Relaxed structures from a DFT study of the reaction Si-H* + ZrCp(NMe2)3 → Si-Zr(C5H5)(NMe2)2* + HNMe2 (ligand exchange on a hydrogen-ended surface) on Si0.5Ge0.5(100)-(2×1), with one H on each dimer atom

They can include metastable forms and reference structures, such as a clean host or a free molecule. Learned potentials proposed many of the starting structures, and made any amorphous part.

A slab (C11Ge28H47N3Si28Zr), relaxed in r2SCAN+rVV10 with the first 32 atoms held:
118
Lattice="11.0667 0 0 0 11.0667 0 0 0 30" pbc="T T F"
H 3.598 0.842 6.015
H 9.121 0.841 6.005
H 4.704 1.916 6.021
H 10.257 1.954 6.036
H 0.807 3.582 6.037
H 6.372 3.599 6.016
H 1.93 4.685 6.029
H 7.483 4.721 6.046
H 9.133 6.326 6.044
H 3.584 6.371 6
H 4.724 7.489 6.036
H 10.237 7.505 6.044
H 0.831 9.102 6.049
H 6.342 9.119 6.042
H 1.928 10.234 6.016
H 7.467 10.225 6.018
Ge 2.767 0 6.959
Ge 8.3 0 6.959
Si 0 2.767 6.959
Ge 5.533 2.767 6.959
Ge 2.767 5.533 6.959
Si 8.3 5.533 6.959
Si 0 8.3 6.959
Si 5.533 8.3 6.959
Si 1.383 1.383 8.343
Ge 6.917 1.383 8.343
Si 4.15 4.15 8.343
Ge 9.683 4.15 8.343
Si 1.383 6.917 8.343
Si 6.917 6.917 8.343
Ge 4.15 9.683 8.343
Ge 9.683 9.683 8.343
Si 2.725 2.806 9.674
Si 0.05 5.512 9.701
Ge 5.533 5.534 9.722
Ge 2.752 8.28 9.742
Si 8.259 8.304 9.687
Si 5.552 11.047 9.713
Ge 11.064 0.046 9.763
Ge 8.333 2.739 9.787
Ge 4.121 1.384 10.982
Ge 9.665 6.9 10.984
Si 1.363 4.125 11.133
Si 6.934 4.161 11.059
Si 1.394 9.701 11.06
Si 9.713 1.397 11.234
Ge 4.16 6.922 11.22
Ge 6.912 9.672 11.169
Ge 5.538 2.771 12.365
Si 8.281 5.542 12.352
Ge 11.047 8.324 12.366
Si 2.772 11.06 12.353
Si 0.033 2.764 12.584
Ge 2.724 5.49 12.607
Si 5.54 8.313 12.632
Ge 8.342 11.061 12.65
Si 1.461 1.286 13.82
Si 6.987 6.842 13.828
Si 4.089 9.782 13.832
Ge 6.826 1.442 13.948
Ge 4.22 4.077 13.934
Ge 9.628 4.239 13.854
Ge 1.28 6.977 13.923
Si 9.786 9.609 13.926
Si 4.987 0.462 15.123
Ge 3.251 2.188 15.145
Si 6.051 5.091 15.096
Si 10.521 6.046 15.144
Ge 8.79 7.776 15.116
Ge 2.277 8.865 15.101
Si 0.53 10.585 15.073
Ge 7.76 3.345 15.158
H 5.337 0.04 16.513
H 5.704 5.506 16.488
H 10.858 5.647 16.542
H 8.336 8.132 16.54
H 2.692 8.516 16.54
H 0.232 10.962 16.487
H 8.989 0.446 16.61
H 2.811 2.555 16.571
H 8.144 3.044 16.612
H 10.658 2.104 17.121
H 10.767 8.543 17.39
C 8.824 0.284 17.692
H 8.517 10.315 17.83
H 2.298 10.676 17.877
H 7.981 0.933 17.974
C 10.441 1.951 18.194
H 3.301 0.979 18.359
N 10.007 0.589 18.458
H 9.663 2.68 18.467
C 10.845 8.435 18.463
C 2.833 0.052 18.724
H 0.279 2.19 18.757
H 1.975 8.275 18.79
H 3.649 10.431 19
H 8.717 8.502 19.131
C 0.975 8.3 19.198
C 9.765 8.425 19.378
N 1.936 0.318 19.827
Zr 0.025 10.593 19.872
H 3.042 1.961 20.555
C 0.636 8.207 20.57
C 10.296 8.28 20.68
H 9.042 1.686 20.82
C 2.621 1.004 20.901
H 3.461 0.412 21.299
H 1.336 8.1 21.386
N 10.377 0.294 21.643
H 9.726 8.248 21.596
H 1.933 1.215 21.72
C 9.339 1.292 21.793
H 8.444 0.877 22.281
H 9.682 2.134 22.413
H 0.496 10.077 22.818
C 10.768 10.82 22.927
H 9.924 10.339 23.447
H 0.083 0.542 23.592

A slab (C11Ge28H47N3Si28Zr), relaxed in r2SCAN+rVV10 with the first 32 atoms held:
118
Lattice="11.0667 0 0 0 11.0667 0 0 0 30" pbc="T T F"
H 3.598 0.842 6.015
H 9.121 0.841 6.005
H 4.704 1.916 6.021
H 10.257 1.954 6.036
H 0.807 3.582 6.037
H 6.372 3.599 6.016
H 1.93 4.685 6.029
H 7.483 4.721 6.046
H 9.133 6.326 6.044
H 3.584 6.371 6
H 4.724 7.489 6.036
H 10.237 7.505 6.044
H 0.831 9.102 6.049
H 6.342 9.119 6.042
H 1.928 10.234 6.016
H 7.467 10.225 6.018
Ge 2.767 0 6.959
Ge 8.3 0 6.959
Si 0 2.767 6.959
Ge 5.533 2.767 6.959
Ge 2.767 5.533 6.959
Si 8.3 5.533 6.959
Si 0 8.3 6.959
Si 5.533 8.3 6.959
Si 1.383 1.383 8.343
Ge 6.917 1.383 8.343
Si 4.15 4.15 8.343
Ge 9.683 4.15 8.343
Si 1.383 6.917 8.343
Si 6.917 6.917 8.343
Ge 4.15 9.683 8.343
Ge 9.683 9.683 8.343
Si 2.724 2.807 9.675
Si 0.052 5.512 9.704
Ge 5.534 5.533 9.721
Ge 2.754 8.277 9.74
Si 8.258 8.302 9.688
Si 5.549 11.048 9.716
Ge 11.064 0.049 9.758
Ge 8.331 2.742 9.787
Ge 4.118 1.387 10.987
Ge 9.664 6.899 10.986
Si 1.396 9.704 11.049
Si 1.37 4.128 11.138
Si 6.933 4.163 11.063
Si 9.716 1.403 11.228
Ge 4.162 6.916 11.221
Ge 6.906 9.665 11.168
Ge 5.528 2.783 12.37
Si 8.285 5.538 12.36
Ge 11.052 8.331 12.353
Si 2.77 11.054 12.352
Si 0.038 2.767 12.583
Ge 2.732 5.491 12.621
Si 5.537 8.301 12.639
Ge 8.34 11.062 12.628
Si 1.46 1.283 13.816
Si 6.989 6.833 13.84
Si 4.081 9.771 13.834
Ge 6.829 1.438 13.922
Ge 9.639 4.24 13.864
Ge 1.28 6.991 13.913
Si 9.78 9.615 13.904
Ge 4.225 4.079 13.97
Si 5 0.451 15.102
Ge 3.258 2.162 15.146
Si 6.08 5.073 15.124
Si 10.528 6.068 15.134
Ge 8.794 7.79 15.105
Ge 2.259 8.875 15.113
Si 0.507 10.594 15.071
Ge 7.782 3.311 15.16
H 5.358 0.044 16.493
H 5.764 5.492 16.522
H 10.891 5.737 16.541
H 2.978 5.885 16.518
H 8.347 8.174 16.525
H 0.163 11.011 16.464
H 2.82 2.456 16.588
H 8.177 2.945 16.6
H 2.65 8.517 16.554
H 1.802 4.783 17.258
C 2.72 5.343 17.447
H 8.798 5.294 17.523
H 3.528 4.616 17.621
H 10.645 3.654 17.804
H 4.122 7.544 17.945
H 10.107 8.649 18.107
H 1.609 9.349 18.425
C 8.981 5.622 18.561
N 2.569 6.24 18.568
H 8.705 6.673 18.624
C 10.714 4.014 18.843
C 3.803 6.952 18.818
N 10.354 5.42 18.943
C 10.655 8.647 19.039
H 4.625 6.257 19.05
H 0.675 3.842 19.184
H 8.293 5.04 19.194
C 0.939 9.022 19.205
H 10.057 3.381 19.458
Zr 0.865 6.504 19.72
H 3.702 7.634 19.667
C 10.145 8.271 20.309
H 9.142 7.929 20.517
C 1.271 8.855 20.57
H 2.232 9.053 21.022
H 3.426 5.317 21.147
C 0.116 8.401 21.253
N 1.351 5.417 21.413
C 2.671 5.097 21.904
H 10.403 5.344 21.999
H 2.755 4.029 22.159
H 0.052 8.175 22.307
C 0.331 5.11 22.39
H 0.337 4.042 22.654
H 2.925 5.663 22.815
H 0.465 5.675 23.328

A slab (C11Ge28H47N3Si28Zr), relaxed in r2SCAN+rVV10 with the first 32 atoms held:
118
Lattice="11.0667 0 0 0 11.0667 0 0 0 30" pbc="T T F"
H 3.598 0.842 6.015
H 9.121 0.841 6.005
H 4.704 1.916 6.021
H 10.257 1.954 6.036
H 0.807 3.582 6.037
H 6.372 3.599 6.016
H 1.93 4.685 6.029
H 7.483 4.721 6.046
H 9.133 6.326 6.044
H 3.584 6.371 6
H 4.724 7.489 6.036
H 10.237 7.505 6.044
H 0.831 9.102 6.049
H 6.342 9.119 6.042
H 1.928 10.234 6.016
H 7.467 10.225 6.018
Ge 2.767 0 6.959
Ge 8.3 0 6.959
Si 0 2.767 6.959
Ge 5.533 2.767 6.959
Ge 2.767 5.533 6.959
Si 8.3 5.533 6.959
Si 0 8.3 6.959
Si 5.533 8.3 6.959
Si 1.383 1.383 8.343
Ge 6.917 1.383 8.343
Si 4.15 4.15 8.343
Ge 9.683 4.15 8.343
Si 1.383 6.917 8.343
Si 6.917 6.917 8.343
Ge 4.15 9.683 8.343
Ge 9.683 9.683 8.343
Si 2.727 2.807 9.675
Si 0.052 5.512 9.702
Ge 5.533 5.532 9.723
Ge 2.756 8.276 9.74
Si 8.258 8.304 9.688
Si 5.549 11.047 9.714
Ge 11.063 0.046 9.76
Ge 8.33 2.743 9.786
Ge 4.121 1.384 10.987
Ge 9.666 6.9 10.982
Si 1.371 4.13 11.134
Si 6.932 4.162 11.065
Si 1.399 9.7 11.05
Si 9.712 1.401 11.227
Ge 4.162 6.918 11.224
Ge 6.903 9.665 11.17
Ge 5.535 2.772 12.375
Si 8.28 5.549 12.355
Ge 11.059 8.321 12.356
Si 2.769 11.054 12.351
Si 0.037 2.769 12.572
Ge 2.732 5.491 12.622
Si 5.535 8.304 12.644
Ge 8.335 11.062 12.632
Si 1.455 1.288 13.808
Ge 9.637 4.243 13.843
Si 6.985 6.835 13.847
Si 4.078 9.775 13.838
Ge 6.829 1.434 13.947
Ge 1.288 6.989 13.933
Si 9.783 9.611 13.892
Ge 4.228 4.076 13.959
Si 4.987 0.451 15.119
Ge 3.246 2.172 15.141
Si 6.074 5.071 15.121
Si 10.521 6.055 15.135
Ge 8.8 7.792 15.101
Ge 2.256 8.888 15.124
Si 0.501 10.599 15.059
Ge 7.788 3.33 15.152
H 5.326 0.023 16.509
H 5.776 5.451 16.534
H 10.85 5.66 16.539
H 8.387 8.208 16.521
H 0.151 11.013 16.451
H 2.781 2.503 16.569
H 8.217 3.019 16.595
H 2.639 8.573 16.576
H 5.288 7.727 16.787
H 5.528 2.638 17.19
H 3.488 6.082 17.302
C 5.466 7.815 17.875
H 4.478 3.784 18.027
H 6.517 8.064 18.014
C 5.167 2.948 18.188
H 4.86 8.67 18.216
H 7.543 1.797 18.336
H 8.528 6.856 18.267
C 3.701 6.319 18.361
H 4.581 2.106 18.59
N 5.109 6.604 18.574
H 3.076 7.185 18.625
H 3.37 5.476 18.974
N 6.26 3.317 19.057
H 9.203 4.414 19.107
C 7.136 2.192 19.28
C 8.367 6.465 19.26
C 8.729 5.177 19.706
H 6.598 1.361 19.763
Zr 6.147 5.248 19.786
H 7.973 2.466 19.922
C 7.748 7.145 20.338
H 7.348 8.148 20.312
C 8.329 5.052 21.056
H 4.77 2.826 21.339
N 4.731 4.916 21.252
C 7.725 6.272 21.45
H 4.437 6.99 21.447
H 8.449 4.178 21.681
H 3.258 3.558 21.913
C 4.352 3.673 21.884
C 4.16 6.054 21.942
H 3.06 6.004 21.956
H 7.313 6.491 22.424
H 4.704 3.616 22.927
H 4.493 6.115 22.991

A slab (C11Ge28H47N3Si28Zr), relaxed in r2SCAN+rVV10 with the first 32 atoms held:
118
Lattice="11.0667 0 0 0 11.0667 0 0 0 30" pbc="T T F"
H 3.598 0.842 6.015
H 9.121 0.841 6.006
H 4.704 1.916 6.021
H 10.257 1.954 6.036
H 0.807 3.582 6.037
H 6.372 3.599 6.017
H 1.93 4.685 6.029
H 7.483 4.721 6.046
H 9.133 6.326 6.044
H 3.584 6.371 6
H 4.724 7.488 6.036
H 10.237 7.505 6.044
H 0.831 9.102 6.049
H 6.342 9.119 6.042
H 1.928 10.234 6.017
H 7.467 10.225 6.018
Ge 2.767 0 6.959
Ge 8.3 0 6.959
Si 0 2.767 6.959
Ge 5.533 2.767 6.959
Ge 2.767 5.533 6.959
Si 8.3 5.533 6.959
Si 0 8.3 6.959
Si 5.533 8.3 6.959
Si 1.383 1.383 8.343
Ge 6.917 1.383 8.343
Si 4.15 4.15 8.343
Ge 9.683 4.15 8.343
Si 1.383 6.917 8.343
Si 6.917 6.917 8.343
Ge 4.15 9.683 8.343
Ge 9.683 9.683 8.343
Si 2.726 2.805 9.675
Si 0.051 5.51 9.701
Ge 5.535 5.532 9.722
Ge 2.755 8.279 9.741
Si 8.257 8.305 9.688
Si 5.548 11.048 9.715
Ge 11.062 0.046 9.761
Ge 8.333 2.74 9.787
Ge 4.119 1.384 10.99
Ge 9.664 6.898 10.98
Si 1.367 4.123 11.134
Si 6.934 4.161 11.062
Si 1.397 9.704 11.054
Si 9.712 1.397 11.232
Ge 4.165 6.922 11.22
Ge 6.906 9.67 11.171
Ge 5.543 2.769 12.372
Si 8.279 5.546 12.354
Ge 11.053 8.32 12.35
Si 2.763 11.061 12.359
Si 0.035 2.76 12.582
Ge 2.732 5.49 12.605
Si 5.539 8.31 12.641
Ge 8.337 11.061 12.644
Si 1.45 1.284 13.834
Ge 9.631 4.239 13.844
Si 6.993 6.844 13.844
Si 4.08 9.78 13.835
Ge 4.227 4.079 13.94
Ge 1.288 6.981 13.912
Si 9.786 9.603 13.899
Ge 6.828 1.435 13.959
Si 4.975 0.461 15.122
Ge 3.25 2.192 15.145
Si 6.061 5.085 15.109
Si 10.532 6.045 15.125
Ge 8.814 7.78 15.11
Ge 2.265 8.867 15.11
Si 0.503 10.577 15.074
Ge 7.777 3.34 15.163
H 5.293 0.041 16.518
H 5.717 5.497 16.503
H 10.872 5.649 16.525
H 8.42 8.16 16.542
H 2.683 8.502 16.544
H 8.049 10.807 16.488
H 0.132 10.933 16.473
H 2.835 2.554 16.58
H 8.2 3.046 16.611
H 9.196 0.766 17.365
C 8.271 0.195 17.472
H 2.196 0.204 17.551
H 7.458 0.907 17.68
H 6.83 9.059 17.713
H 0.395 1.886 17.825
H 0.859 7.858 18.171
H 9.352 7.172 18.467
N 8.383 10.264 18.509
H 2.212 9.847 18.597
C 1.979 10.91 18.571
C 7.143 9.536 18.656
N 0.607 0.091 18.936
C 0.317 1.515 18.86
H 6.321 10.204 18.958
C 0.295 7.894 19.093
H 2.677 0.371 19.24
H 10.374 1.734 19.22
C 10.007 7.525 19.249
H 7.23 8.755 19.415
H 1.018 2.101 19.472
Zr 10.08 10.061 19.684
C 0.782 8.314 20.357
C 9.652 7.737 20.601
H 1.781 8.665 20.569
H 7.468 0.281 20.947
H 8.681 7.558 21.042
N 9.526 0.15 21.306
C 10.794 8.219 21.287
C 8.196 0.526 21.723
H 8.129 1.607 21.919
H 0.452 0.215 21.969
C 10.514 0.491 22.305
H 10.841 8.479 22.334
H 10.522 1.572 22.509
H 7.891 0.016 22.651
H 10.33 11.049 23.266

A slab (C9Ge28H40N2Si28Zr), relaxed in r2SCAN+rVV10 with the first 32 atoms held:
108
Lattice="11.0667 0 0 0 11.0667 0 0 0 30" pbc="T T F"
H 3.598 0.842 6.015
H 9.121 0.841 6.005
H 4.704 1.916 6.021
H 10.257 1.954 6.036
H 0.807 3.582 6.037
H 6.372 3.599 6.017
H 1.93 4.685 6.029
H 7.483 4.721 6.046
H 9.133 6.326 6.044
H 3.584 6.371 6
H 4.724 7.489 6.036
H 10.237 7.505 6.044
H 0.831 9.102 6.049
H 6.342 9.119 6.042
H 1.928 10.234 6.017
H 7.467 10.225 6.018
Ge 2.767 0 6.959
Ge 8.3 0 6.959
Si 0 2.767 6.959
Ge 5.533 2.767 6.959
Ge 2.767 5.533 6.959
Si 8.3 5.533 6.959
Si 0 8.3 6.959
Si 5.533 8.3 6.959
Si 1.383 1.383 8.343
Ge 6.917 1.383 8.343
Si 4.15 4.15 8.343
Ge 9.683 4.15 8.343
Si 1.383 6.917 8.343
Si 6.917 6.917 8.343
Ge 4.15 9.683 8.343
Ge 9.683 9.683 8.343
Si 2.723 2.808 9.673
Si 0.05 5.514 9.706
Ge 5.535 5.535 9.721
Ge 2.759 8.273 9.738
Si 8.258 8.3 9.69
Si 5.55 11.045 9.717
Ge 11.064 0.047 9.757
Ge 8.328 2.745 9.785
Ge 4.118 1.388 10.983
Ge 9.657 6.893 10.994
Si 1.399 9.698 11.043
Si 1.373 4.132 11.137
Si 6.934 4.169 11.063
Si 9.71 1.4 11.22
Ge 4.169 6.922 11.225
Ge 6.902 9.656 11.174
Ge 11.054 8.327 12.35
Si 2.771 11.049 12.342
Ge 5.525 2.791 12.363
Si 8.27 5.544 12.378
Si 0.027 2.77 12.565
Ge 2.75 5.488 12.622
Ge 8.333 11.061 12.624
Si 5.549 8.288 12.664
Si 1.45 1.289 13.783
Si 4.086 9.776 13.837
Ge 6.826 1.451 13.91
Ge 9.625 4.226 13.859
Si 6.966 6.792 13.894
Ge 1.292 6.987 13.909
Si 9.777 9.61 13.894
Ge 4.274 4.114 13.977
Si 0.495 10.611 15.046
Si 4.981 0.488 15.08
Ge 3.241 2.191 15.091
Si 10.536 6.049 15.115
Ge 8.809 7.777 15.098
Ge 2.244 8.898 15.097
Ge 7.741 3.338 15.155
Si 6.029 5.12 15.315
H 0.162 11.021 16.444
H 5.307 0.143 16.495
H 2.769 2.434 16.535
H 8.203 2.858 16.546
H 10.9 5.677 16.518
H 8.453 8.143 16.547
H 2.616 8.597 16.561
H 2.983 4.791 16.797
H 5.011 7.982 16.824
H 6.321 9.149 16.843
C 5.684 8.537 17.497
C 3.38 4.98 17.782
H 9.112 4.328 17.937
H 8.439 5.958 17.929
Zr 5.801 5.728 18.063
H 2.97 7.15 18.06
H 5.062 9.216 18.1
N 6.477 7.635 18.302
H 4.143 2.985 18.41
C 8.522 5.04 18.526
C 3.359 6.223 18.458
C 3.972 4.025 18.644
H 8.064 8.966 18.678
N 7.207 4.495 18.849
H 7.918 2.528 19.008
C 7.35 8.327 19.217
H 9.09 5.288 19.434
C 7.323 3.256 19.577
C 3.952 6.047 19.727
H 6.343 2.819 19.759
C 4.334 4.686 19.839
H 7.92 7.614 19.816
H 6.784 8.975 19.902
H 7.827 3.403 20.543
H 4.093 6.812 20.476
H 4.818 4.24 20.693

A slab (C9Ge28H40N2Si28Zr), relaxed in r2SCAN+rVV10 with the first 32 atoms held:
108
Lattice="11.0667 0 0 0 11.0667 0 0 0 30" pbc="T T F"
H 3.598 0.842 6.015
H 9.121 0.841 6.005
H 4.704 1.916 6.021
H 10.257 1.954 6.036
H 0.807 3.582 6.037
H 6.372 3.599 6.016
H 1.93 4.685 6.029
H 7.483 4.721 6.046
H 9.133 6.326 6.044
H 3.584 6.371 6
H 4.724 7.489 6.036
H 10.237 7.505 6.044
H 0.831 9.102 6.049
H 6.342 9.119 6.042
H 1.928 10.234 6.016
H 7.467 10.225 6.018
Ge 2.767 0 6.959
Ge 8.3 0 6.959
Si 0 2.767 6.959
Ge 5.533 2.767 6.959
Ge 2.767 5.533 6.959
Si 8.3 5.533 6.959
Si 0 8.3 6.959
Si 5.533 8.3 6.959
Si 1.383 1.383 8.343
Ge 6.917 1.383 8.343
Si 4.15 4.15 8.343
Ge 9.683 4.15 8.343
Si 1.383 6.917 8.343
Si 6.917 6.917 8.343
Ge 4.15 9.683 8.343
Ge 9.683 9.683 8.343
Si 2.721 2.811 9.674
Si 0.051 5.509 9.702
Ge 5.53 5.533 9.725
Ge 2.755 8.278 9.739
Si 8.263 8.301 9.685
Si 5.548 11.048 9.712
Ge 11.066 0.045 9.766
Ge 8.334 2.742 9.785
Ge 4.116 1.389 10.979
Ge 9.668 6.896 10.984
Si 1.363 4.126 11.142
Si 6.94 4.166 11.059
Si 1.398 9.694 11.058
Si 9.721 1.411 11.232
Ge 4.149 6.914 11.227
Ge 6.909 9.667 11.158
Si 2.765 11.065 12.348
Ge 5.541 2.774 12.357
Si 8.284 5.546 12.36
Ge 0.006 8.294 12.365
Si 0.027 2.781 12.604
Ge 2.704 5.496 12.634
Si 5.542 8.303 12.62
Ge 8.347 11.061 12.618
Si 1.456 1.288 13.833
Si 6.992 6.849 13.833
Si 4.09 9.773 13.802
Ge 6.84 1.436 13.923
Ge 4.224 4.077 13.932
Ge 9.651 4.298 13.883
Si 9.785 9.596 13.87
Ge 1.23 6.937 13.992
Si 0.519 10.549 15.035
Si 5.012 0.437 15.087
Ge 3.291 2.161 15.124
Ge 7.773 3.34 15.137
Si 6.059 5.084 15.092
Ge 8.817 7.784 15.091
Ge 2.283 8.861 15.077
Si 10.521 6.017 15.361
H 10.365 2.093 16.368
H 5.351 0.022 16.482
H 0.523 3.354 16.509
H 5.719 5.488 16.494
H 8.306 8.304 16.45
H 2.717 8.655 16.538
H 0.171 10.862 16.453
H 2.917 2.493 16.575
H 8.131 3.035 16.607
C 11.059 2.564 17.079
H 0.755 1.83 17.363
H 3.222 6.359 17.495
H 7.952 6.552 17.813
H 1.681 7.123 17.849
Zr 10.824 5.069 18.032
N 10.375 3.118 18.227
C 2.398 6.381 18.221
H 3.581 4.001 18.316
N 1.774 5.081 18.348
H 10.061 8.132 18.314
H 8.908 1.621 18.419
C 8.691 6.394 18.583
C 9.81 7.227 18.848
C 2.672 4.107 18.923
C 9.694 2.118 19.005
H 2.189 3.131 18.989
H 2.8 6.745 19.18
H 10.393 1.338 19.337
H 8.018 4.504 19.519
C 8.723 5.32 19.49
H 9.238 2.564 19.888
H 2.988 4.404 19.935
C 10.525 6.665 19.929
C 9.865 5.472 20.314
H 0.362 7.06 20.37
H 10.178 4.802 21.102

A slab (C9Ge28H40N2Si28Zr), relaxed in r2SCAN+rVV10 with the first 32 atoms held:
108
Lattice="11.0667 0 0 0 11.0667 0 0 0 30" pbc="T T F"
H 3.598 0.842 6.015
H 9.121 0.841 6.005
H 4.704 1.916 6.021
H 10.257 1.954 6.036
H 0.807 3.582 6.037
H 6.372 3.599 6.017
H 1.93 4.685 6.029
H 7.483 4.721 6.046
H 9.133 6.326 6.044
H 3.584 6.371 6
H 4.724 7.489 6.036
H 10.237 7.505 6.044
H 0.831 9.102 6.049
H 6.342 9.119 6.042
H 1.928 10.234 6.017
H 7.467 10.225 6.018
Ge 2.767 0 6.959
Ge 8.3 0 6.959
Si 0 2.767 6.959
Ge 5.533 2.767 6.959
Ge 2.767 5.533 6.959
Si 8.3 5.533 6.959
Si 0 8.3 6.959
Si 5.533 8.3 6.959
Si 1.383 1.383 8.343
Ge 6.917 1.383 8.343
Si 4.15 4.15 8.343
Ge 9.683 4.15 8.343
Si 1.383 6.917 8.343
Si 6.917 6.917 8.343
Ge 4.15 9.683 8.343
Ge 9.683 9.683 8.343
Si 2.721 2.81 9.674
Si 0.053 5.512 9.703
Ge 5.535 5.531 9.727
Ge 2.752 8.276 9.739
Si 8.259 8.299 9.685
Si 5.549 11.047 9.712
Ge 11.064 0.051 9.764
Ge 8.334 2.739 9.784
Ge 4.114 1.384 10.978
Ge 9.668 6.898 10.984
Si 1.368 4.13 11.142
Si 6.946 4.162 11.064
Si 1.394 9.698 11.052
Si 9.719 1.412 11.236
Ge 4.149 6.913 11.224
Ge 6.905 9.663 11.16
Si 2.77 11.05 12.347
Ge 5.531 2.776 12.353
Si 8.309 5.529 12.365
Ge 11.048 8.326 12.36
Si 0.034 2.787 12.601
Ge 2.706 5.503 12.638
Si 5.534 8.297 12.624
Ge 8.342 11.056 12.617
Si 1.457 1.284 13.806
Si 6.995 6.831 13.806
Si 4.08 9.761 13.827
Ge 6.83 1.43 13.904
Ge 4.226 4.074 13.947
Ge 9.681 4.293 13.919
Si 9.769 9.607 13.902
Ge 1.213 6.967 13.955
Si 5.011 0.436 15.088
Ge 3.274 2.145 15.121
Ge 7.791 3.307 15.123
Si 6.096 5.065 15.081
Ge 8.79 7.766 15.089
Ge 2.248 8.869 15.098
Si 0.504 10.593 15.053
Si 10.544 6.052 15.369
H 3.339 6.041 16.229
H 8.219 8.226 16.447
H 5.359 0.033 16.485
H 2.057 4.867 16.527
H 5.809 5.487 16.488
H 0.17 11.008 16.454
H 2.848 2.435 16.568
H 8.103 2.938 16.582
H 2.627 8.57 16.562
C 2.893 5.412 17.013
H 3.625 4.648 17.305
H 10.133 8.752 17.61
Zr 0.444 5.858 18.045
H 9.898 2.389 18.127
N 2.426 6.191 18.138
H 4.013 7.574 18.159
H 1.261 2.025 18.443
H 9.232 3.998 18.382
H 8.513 6.78 18.441
C 10.317 8.09 18.442
N 0.264 3.88 18.538
C 10.012 3.307 18.718
C 3.491 6.873 18.825
H 2.281 3.407 18.88
C 9.46 7.048 18.887
C 1.29 2.97 19.003
H 4.239 6.156 19.192
H 1.225 8.776 19.176
C 0.382 8.11 19.279
H 3.102 7.428 19.677
H 9.819 3.053 19.772
C 10.066 6.431 20.003
H 1.153 2.726 20.067
C 0.242 7.074 20.233
H 9.669 5.6 20.566
H 0.952 6.817 21.006

A slab (C9Ge28H40N2Si28Zr), relaxed in r2SCAN+rVV10 with the first 32 atoms held:
108
Lattice="11.0667 0 0 0 11.0667 0 0 0 30" pbc="T T F"
H 3.598 0.842 6.015
H 9.121 0.841 6.006
H 4.704 1.916 6.021
H 10.257 1.954 6.036
H 0.807 3.582 6.037
H 6.372 3.599 6.017
H 1.93 4.685 6.029
H 7.483 4.721 6.046
H 9.133 6.326 6.044
H 3.584 6.371 6
H 4.724 7.488 6.036
H 10.237 7.505 6.044
H 0.831 9.102 6.049
H 6.342 9.119 6.042
H 1.928 10.234 6.017
H 7.467 10.225 6.018
Ge 2.767 0 6.959
Ge 8.3 0 6.959
Si 0 2.767 6.959
Ge 5.533 2.767 6.959
Ge 2.767 5.533 6.959
Si 8.3 5.533 6.959
Si 0 8.3 6.959
Si 5.533 8.3 6.959
Si 1.383 1.383 8.343
Ge 6.917 1.383 8.343
Si 4.15 4.15 8.343
Ge 9.683 4.15 8.343
Si 1.383 6.917 8.343
Si 6.917 6.917 8.343
Ge 4.15 9.683 8.343
Ge 9.683 9.683 8.343
Si 2.719 2.812 9.672
Si 0.049 5.511 9.704
Ge 5.534 5.532 9.725
Ge 2.756 8.277 9.74
Si 8.262 8.3 9.686
Si 5.55 11.046 9.712
Ge 11.064 0.046 9.763
Ge 8.333 2.742 9.788
Ge 4.115 1.388 10.972
Ge 9.665 6.896 10.989
Si 1.362 4.126 11.139
Si 6.941 4.168 11.067
Si 1.396 9.696 11.054
Si 9.719 1.406 11.234
Ge 4.157 6.914 11.226
Ge 6.911 9.665 11.161
Si 2.767 11.063 12.341
Ge 5.533 2.773 12.353
Si 8.288 5.544 12.375
Ge 11.062 8.31 12.362
Si 0.026 2.78 12.599
Ge 2.707 5.498 12.625
Si 5.548 8.3 12.628
Ge 8.347 11.055 12.625
Si 1.454 1.286 13.818
Si 4.091 9.774 13.8
Ge 6.833 1.435 13.913
Ge 4.22 4.077 13.932
Ge 9.658 4.286 13.896
Si 6.998 6.848 13.851
Si 9.784 9.595 13.894
Ge 1.234 6.951 13.962
Si 0.522 10.566 15.043
Si 5.009 0.438 15.085
Ge 3.279 2.156 15.118
Ge 7.769 3.328 15.133
Si 6.056 5.077 15.095
Ge 8.834 7.766 15.119
Ge 2.281 8.867 15.072
Si 10.562 6.01 15.344
H 5.349 0.027 16.481
H 5.694 5.468 16.494
H 8.35 8.266 16.495
H 2.725 8.629 16.525
H 0.202 10.92 16.459
H 2.876 2.454 16.574
H 8.103 2.988 16.595
H 0.489 3.074 16.823
H 2.551 6.287 16.805
H 10.228 1.927 16.87
C 10.88 2.539 17.508
C 2.156 6.095 17.791
H 8.158 5.17 17.949
H 7.506 6.808 17.948
H 0.429 1.86 18.118
H 2.542 3.919 18.052
Zr 10.796 5.371 18.078
N 10.108 3.465 18.308
H 1.418 8.094 18.436
C 2.166 4.847 18.458
C 8.086 6.092 18.542
H 8.503 2.16 18.706
C 1.579 7.05 18.662
N 9.407 6.622 18.864
H 8.731 8.603 19.002
C 9.228 2.796 19.234
H 7.514 5.855 19.45
C 9.306 7.869 19.582
C 1.58 5.021 19.73
H 8.67 3.524 19.827
H 10.293 8.289 19.771
H 9.788 2.149 19.925
C 1.215 6.386 19.854
H 1.433 4.252 20.474
H 8.791 7.737 20.544
H 0.738 6.831 20.713
